Computed values

Formula	Symmetry	Functional	ΔH$_{f}$ [eV per atom]
Fe2PdCu	P3m1	PET-OMat-S (machine-learned potential)	0.1